As measured, AgAlTe2 (I-42d) has a band gap of 2.27 eV. r2SCANh predicts that AgAlTe2 (space group I-42d) has a calculated band gap of 2.25 eV.
revPBE predicts that barite-type potassium perchlorate has an electronic permittivity of 2.01.